DFT results

[DFT-r2SCAN] sodium plutonium beryllium hydride NaPuBe2H8 in P-3: Pu 6d contribution to N(E_F) in states per eV per Pu atom = 0.003, Pu 5f contribution to N(E_F) in states per eV per Pu atom = 0.32, H 1s contribution to N(E_F) in states per eV per H atom = 0.002
[DFT-r2SCAN] intermetallic CaCuSn3 in Cmmm: Ca 3d contribution to N(E_F) in states per eV per Ca atom = 0.33, Cu 3d contribution to N(E_F) in states per eV per Cu atom = 0.087, Sn 5s contribution to N(E_F) in states per eV per Sn atom = 0.053, Sn 5p contribution to N(E_F) in states per eV per Sn atom = 0.28
[DFT-r2SCAN] lanthanum manganese iron silicide La2Mn3FeSi4 in P-4m2: La 5d contribution to N(E_F) in states per eV per La atom = 0.22, La 4f contribution to N(E_F) in states per eV per La atom = 0.047, Mn 3d contribution to N(E_F) in states per eV per Mn atom = 0.30, Fe 3d contribution to N(E_F) in states per eV per Fe atom = 0.64, Si 3p contribution to N(E_F) in states per eV per Si atom = 0.10
[DFT-r2SCAN] Ca2Pt2Ga3Sn in Cm: Ca 3d contribution to N(E_F) in states per eV per Ca atom = 0.28, Pt 5d contribution to N(E_F) in states per eV per Pt atom = 0.18, Ga 4s contribution to N(E_F) in states per eV per Ga atom = 0.048, Ga 4p contribution to N(E_F) in states per eV per Ga atom = 0.32, Sn 5s contribution to N(E_F) in states per eV per Sn atom = 0.037, Sn 5p contribution to N(E_F) in states per eV per Sn atom = 0.32
[DFT-r2SCAN] intermetallic WMnRu2 in Fm-3m: W 5d contribution to N(E_F) in states per eV per W atom = 0.18, Mn 3d contribution to N(E_F) in states per eV per Mn atom = 0.15, Ru 4d contribution to N(E_F) in states per eV per Ru atom = 0.22
[DFT-r2SCAN] yttrium iridium boride YIr3B4 in P6_3/m: Y 4d contribution to N(E_F) in states per eV per Y atom = 0.12, Ir 5d contribution to N(E_F) in states per eV per Ir atom = 0.16, B 2p contribution to N(E_F) in states per eV per B atom = 0.051
[DFT-r2SCAN] MgZr6Zn5 in Immm: Zr 4d contribution to N(E_F) in states per eV per Zr atom = 0.32, Zn 3d contribution to N(E_F) in states per eV per Zn atom = 0.005
[DFT-r2SCAN] intermetallic ZnGa4Al in C2/c: Zn 3d contribution to N(E_F) in states per eV per Zn atom = 0.012, Ga 4s contribution to N(E_F) in states per eV per Ga atom = 0.093, Ga 4p contribution to N(E_F) in states per eV per Ga atom = 0.33, Al 3p contribution to N(E_F) in states per eV per Al atom = 0.24
[DFT-r2SCAN] intermetallic Pt2AuZn in R-3m: Pt 5d contribution to N(E_F) in states per eV per Pt atom = 0.55, Au 5d contribution to N(E_F) in states per eV per Au atom = 0.088, Zn 3d contribution to N(E_F) in states per eV per Zn atom = 0.010
[DFT-r2SCAN] V8Al4CN3 in P-3m1: V 3d contribution to N(E_F) in states per eV per V atom = 1.00, Al 3p contribution to N(E_F) in states per eV per Al atom = 0.082, C 2p contribution to N(E_F) in states per eV per C atom = 0.047, N 2p contribution to N(E_F) in states per eV per N atom = 0.077
[DFT-r2SCAN] calcium gallium germanide Ca6GaGe2 in Immm: Ca 3d contribution to N(E_F) in states per eV per Ca atom = 0.42, Ga 4s contribution to N(E_F) in states per eV per Ga atom = 0.013, Ga 4p contribution to N(E_F) in states per eV per Ga atom = 0.80, Ge 4s contribution to N(E_F) in states per eV per Ge atom = 0.007, Ge 4p contribution to N(E_F) in states per eV per Ge atom = 0.35
[DFT-r2SCAN] Sc6SiP2S3 in C2/m: Sc 3d contribution to N(E_F) in states per eV per Sc atom = 0.47, Si 3p contribution to N(E_F) in states per eV per Si atom = 0.12, P 3p contribution to N(E_F) in states per eV per P atom = 0.060, S 3p contribution to N(E_F) in states per eV per S atom = 0.055